DFT results

Rb2PaF6 [P42/mnm] was studied in HSE06, where its calculated smallest valence-to-conduction band separation at the same k-point equals 2.93 eV. Sr3Ni2O6 [R-3c] was studied in HSE06, where its calculated smallest valence-to-conduction band separation at the same k-point equals 2.97 eV. Within HSE06, NaPb2CeTe4 [P2/m] is found to have a calculated smallest valence-to-conduction band separation at the same k-point of 1.75 eV. TlGaZrCl6 [P-31c] was studied in HSE06, where its calculated smallest valence-to-conduction band separation at the same k-point equals 3.44 eV, its calculated fundamental gap including spin–orbit effects equals 3.32 eV and its calculated smallest same-k valence-to-conduction gap with SOC equals 3.38 eV. Ca2SiSe4 [P21/m] was studied in HSE06, where its calculated smallest valence-to-conduction band separation at the same k-point equals 2.93 eV and its calculated fundamental gap including spin–orbit effects equals 2.75 eV. Li3Pb2NpS6 [C2/m] was studied in HSE06, where its calculated smallest valence-to-conduction band separation at the same k-point equals 1.23 eV. FrPd2F5 [Imma] was studied in HSE06, where its calculated smallest valence-to-conduction band separation at the same k-point equals 2.73 eV. Within HSE06, TaMoS4 [Cmm2] is found to have a calculated smallest valence-to-conduction band separation at the same k-point of 0.75 eV. C5H16CdCl2O9P2 [P-1] was studied in HSE06, where its calculated smallest valence-to-conduction band separation at the same k-point equals 6.24 eV and its calculated fundamental gap including spin–orbit effects equals 6.17 eV. Within r2SCAN, DyTaO4 [P2/c] (remark: 4f levels left out) is found to have a calculated smallest valence-to-conduction band separation at the same k-point of 4.98 eV, a calculated fundamental gap including spin–orbit effects of 4.52 eV and a calculated smallest same-k valence-to-conduction gap with SOC of 4.93 eV. Within HSE06, Rb2Np(PO4)2 [P-3] is found to have a calculated smallest valence-to-conduction band separation at the same k-point of 4.03 eV. LiPtBr4 [P21/c] was studied in r2SCAN+rVV10, where its calculated smallest valence-to-conduction band separation at the same k-point equals 0.83 eV and its calculated fundamental gap including spin–orbit effects equals 0.78 eV. Within HSE06, K3LaSb2O6 [P-3m1] is found to have a calculated smallest valence-to-conduction band separation at the same k-point of 4.46 eV, a calculated fundamental gap including spin–orbit effects of 4.05 eV and a calculated smallest same-k valence-to-conduction gap with SOC of 4.39 eV. Within HSE06, C12H11NO2S2 [P-1] is found to have a calculated smallest valence-to-conduction band separation at the same k-point of 3.60 eV and a calculated fundamental gap including spin–orbit effects of 3.54 eV. Within GW (G0W0 from r2SCAN), AgZn2AlTe4 [I-42m] is found to have a calculated smallest valence-to-conduction band separation at the same k-point of 2.33 eV, a quasiparticle renormalization factor Z at the VBM of 0.78, a quasi-particle pole strength at the conduction band bottom of 0.80, a calculated fundamental gap including spin–orbit effects of 2.12 eV and a calculated smallest same-k valence-to-conduction gap with SOC of 2.12 eV. Within HSE06, PbPtBr6 [C2/c] is found to have a calculated smallest valence-to-conduction band separation at the same k-point of 2.53 eV, a calculated fundamental gap including spin–orbit effects of 2.41 eV and a calculated smallest same-k valence-to-conduction gap with SOC of 2.43 eV.